DFT results

* tetragonal NbNi8 (I4/mmm, tetragonal): SevenNet-0 (machine-learned potential) modulus of rigidity (Hill average) 73.53 GPa, Young's modulus E in the Hill approximation 197.3 GPa, c11 336.6 GPa, c12 103.0 GPa, c13 178.3 GPa, c33 280.4 GPa